Calculations on Cu₂RuO₃ (space group C2/m, monoclinic) with r²SCAN yield a maximum local magnetic moment of 0.70 Bohr magnetons, a volume magnetization μ0M of 0.00 T, a Fermi-level spin polarization magnitude of 0.00 % and an E(lowest non-FM order) − E(FM) of -7 meV per magnetic atom.
With r²SCAN, we obtain for Cr₇Ge (space group P4/nmm, tetragonal) a maximum local magnetic moment of 2.74 Bohr magnetons, a volume magnetization μ0M of 0.23 T and a Fermi-level spin polarization magnitude of 85 %.
With GGA-PBEsol, we obtain for FeV₂N₃ (space group P6̄m2, hexagonal) a maximum local magnetic moment of 2.20 Bohr magnetons, a volume magnetization μ0M of 0.00 T, a Fermi-level spin polarization magnitude of 0.00 % and an E(lowest non-FM order) − E(FM) of -17 meV per magnetic atom.
Calculations on Ca3Fe2(SeO3)6 (space group R-3c) with r2SCAN+U yield a maximum local magnetic moment of 4.05 Bohr magnetons, a volume magnetization μ0M of 0.00 T and an E(lowest non-FM order) − E(FM) of -3 meV per magnetic atom.
With r²SCAN, we obtain for Sc₂Cr₃Ge₄ (space group Pnma, orthorhombic) a maximum local magnetic moment of 2.99 Bohr magnetons, a volume magnetization μ0M of 0.00 T and a Fermi-level spin polarization magnitude of 0.00 %.
With r²SCAN, we obtain for MnRhP (space group P-62m) a maximum local magnetic moment of 3.68 Bohr magnetons, a volume magnetization μ0M of 0.00 T, a Fermi-level spin polarization magnitude of 0.00 % and an E(lowest non-FM order) − E(FM) of -9 meV per magnetic atom. Experiment gives it a saturation moment per atom of 1 μB (Fe2P type).
Calculations on CrPoAt (space group P2₁/m, monoclinic) with r2SCAN+rVV10 yield a maximum local magnetic moment of 3.43 Bohr magnetons, a volume magnetization μ0M of 0.00 T and an E(lowest non-FM order) − E(FM) of -14 meV per magnetic atom.
With r2SCAN+U, we obtain for Cu₂Co₃O₄ (space group R3̄m, rhombohedral) a maximum local magnetic moment of 2.34 Bohr magnetons, a volume magnetization μ0M of 0.00 T, a Fermi-level spin polarization magnitude of 0.00 % and an E(lowest non-FM order) − E(FM) of -113 meV per magnetic atom.